Computed values

When Sr(La) in Ag1 In5 La1 [No. 123] (1 in 4) is calculated with r²SCAN+SOC, the N(E) within ~0.4 eV of E_F is 0.435 states/eV per atom.

When AgZn2Ga [R3m] is calculated with HSE06, the calculated bandgap energy is 0.0 eV.

When Au1 Cu2 S4 Si1(100) [No. 121] (5.4 Å film) is calculated with PBEsol, the work function Φ is 6.0 eV.

When As1 Cu1 Ge1 S1(11-20) [No. 160] (9.6 Å film) is calculated with HSE06, the ionization potential is 5.4 eV.

We ran HSE06 on a freestanding sheet of S3 Te1 W2 (remark: doubtful) and found that its E_vac − E_CBM is 4.1 eV.

When Co(Cu) (site 3 of 3) in Al1 Cu5 Pt6 [No. 12] (1 in 15) is calculated with r²SCAN+rVV10, the N(E) within ~0.4 eV of E_F is 0.545 states/eV per atom, the spin polarisation in the vicinity of the Fermi level is -8.18 %, the cell spin magnetic moment is 2.913 Bohr magnetons and the maximum atom-resolved spin moment is 2.258 Bohr magnetons.

When S substituting for Br in K2PtBr4 [P4/mmm] (1 in 16) is calculated with PBEsol, the cell spin magnetic moment is 1 Bohr magnetons.

We ran r2SCAN on Au1 Co2 Cu1 Sn4(10-10) [No. 164] (3.5 Å film) and found that its work function Φ is 4.6 eV.

When Sc1 Zn2(10-10) [No. 194] (4.5 Å film) is calculated with PBEsol, the surface energy is 1.4 J/m2.

We ran LDA on P(Ga)[0] (site 4 of 6) in As4 Ga6 In1 P3 [No. 160] (42-atom cell, from the pure elements) (remark: doubtful: it includes the strain energy of another functional's geometry) and found that its formation energy is 2.4 eV.

We ran HSE06 on Hf2Au3Cu [P4mm] (remark: doubtful: it includes the strain energy of another functional's geometry) and found that its E_form is -0.5 eV/atom.

When Pb3 S1 Se2(010) [No. 15] (19.2 Å film) is calculated with r²SCAN+rVV10, the ionization potential is 4.5 eV.

We ran r2SCAN on Ba11Sr3 [C2/m] and found that its a-axis length is 22.11 Å, its cell length b is 18.97 Å and its unit-cell edge length c is 4.429 Å.

We ran HSE06 on Au(Mn) in Mg2 Mn1 O3 [No. 71] (1 in 6) (remark: doubtful: it includes the strain energy of another functional's geometry) and found that its substitution energy is 5.5 eV.

When As4 B1 Ga2 In1(010) [No. 8] (3.9 Å film) is calculated with PBEsol, the E_vac − E_CBM is 4.0 eV.

We ran HISS on a film, in (100) orientation, of Co2 Ni1 Ta1 (about 9 Å thick, with Ru for the outermost Co) and found that its N(E) within ~0.2 eV of E_F is 0.329 states/eV per atom, its spin polarisation in the vicinity of the Fermi level is -6.92 % and its maximum atom-resolved spin moment is 1.852 Bohr magnetons.

When Ba1 Ge1 Pt1 Sr1 [No. 160] is calculated with SevenNet-l3i5 (machine-learned potential) (remark: without LO-TO splitting), the highest-frequency Γ mode without LO–TO splitting is 154 1/cm.

When the (101) surface of Rb2TeCl6 [I4/m] (11.8 Å film) is calculated with HSE06, the average nearest-neighbor distance is 2.734 Å, the slab thickness d between the centres of the outermost atoms is 8.967 Å and the minimum distance between any two atoms is 2.516 Å.

When In(Zr) (6-fold site) in hexagonal ZrO [No. 189] (1 in 18) is calculated with SOGGA (remark: doubtful: it includes the strain energy of another functional's geometry), the substitution energy is 4.0 eV.

When V(In)[0] in Au6 In2 Sn1 [No. 12] (27-atom cell) is calculated with BEEF-vdW, the N(E) within ~0.4 eV of E_F is 0.316 states/eV per atom.

When S1 Se5 Zr3 [No. 156] is calculated with optB86b-vdW, the calculated max. energy gap near E_F is 0.331 eV and the calculated energy of the lowest unoccupied state relative to the highest occupied state is 0.331 eV.

We ran rVV10 on VOBr2 [Immm] and found that its N(E) within ~0.2 eV of E_F is 0.364 states/eV per atom, its Fermi velocity averaged over the Fermi surface is 1.105 10⁵ m/s, its spin polarisation in the vicinity of the Fermi level is 99.99 % and its maximum atom-resolved spin moment is 0.855 Bohr magnetons.

We ran PET-OMAD-S (machine-learned potential) on V(Se)[0] (site 3 of 3) in Hf1 Se1 Te1 [No. 8] (27-atom cell, from the pure elements) (remark: doubtful: it includes the strain energy of another functional's geometry) and found that its formation energy is 3.2 eV.

We ran vdW-DF3-opt2 on V(Se)[0] (site 1 of 2) in Ge1 La8 S3 Se4 [No. 166] (32-atom cell, from the pure elements) (remark: doubtful: it includes the strain energy of another functional's geometry) and found that its formation energy is 4.4 eV.